Crystal, Space group, Functional, Result
claudetite II (As2O3), P21/c, r2SCAN+D4, total magnetic moment per atom 0.00 Bohr magnetons per atom
NiVO3, C2, r2SCAN+U, volumetric mass density 5.33 g/cm3; formation energy with respect to competing phases 53 meV atom⁻¹
NiMnO(PO4), C2/c, HSE, atomic volume 10.7 Å3/atom
α-MnSO4, -, r2SCAN+rVV10, total magnetic moment per atom 0.00 Bohr magnetons per atom